Formula	Space group	Case	measured	Functional	Remark	Result
hexagonal scandium palladium silicide ScPdSi	#189	-	-	r2SCAN+rVV10	-	electronic density of states near the Fermi level (within about 0.2 eV) 0.522 states/eV per atom
monoclinic barium copper silver oxide Ba₂Cu₃AgO₄	#12	uniaxial strain ε = -2% along [010]	-	DFT-r2SCAN	-	average volume per atom 16.9 Å^3/atom
AgCuCl6	R-3	-	-	DFT-HSE06	doubtful: a missing or small moment may come from starting with too little spin, or none	lowest ω_opt(Γ) (< 0 if imaginary) -242.3 cm-1
rhombohedral SrLaPSe	#160	ε_biax = +0.8% in the (0001) plane	-	MS2	-	computed electronic band gap 1.30 eV
NiAs-type CrTe	P63/mmc	-	saturation moment per atom = 1.2 μB (hexagonal pyrrhotite structure, 0 K)	DFT-PBEsol	-	net spin moment 1.69 μB per atom
rhombohedral gold tin antimonide Au₂SnSb	#160	-	-	MACE-MPA-0 (machine-learned potential)	-	Voigt–Reuss–Hill shear modulus 9.38 GPa; VRH Young's modulus 26.87 GPa; C11 73.50 GPa; C12 59.76 GPa; C13 63.94 GPa; C33 82.11 GPa
TaWCSe2	P3m1	-	-	HISS	-	electronic density of states near the Fermi level (within about 0.2 eV) 0.288 states/eV per atom
zinc blende Sn₀.₅Ge₀.₅	-	ε_biax = +1.5% in the (001) plane	-	DFT (LDA)	-	computed electronic band gap 0.00 eV
Pb5Si2C	Cmm2	-	-	MS-B86bl	-	average volume per atom 27.0 Å^3/atom
tetragonal V₂Ru₃Cu intermetallic	#123	-	-	DFT-PBEsol	-	electron-phonon resistivity at 300 K 19.6 uOhm cm
tetragonal Co₂Pt₂CuAl intermetallic	#99	-	-	MACE-MPA-0 (machine-learned potential)	without LO-TO splitting	top zone-centre optical mode 269 cm-1
monoclinic Ca₂Ga₃Zn intermetallic	#8	-	-	BLYP	-	electronic density of states near the Fermi level (within about 0.2 eV) 0.339 states/eV per atom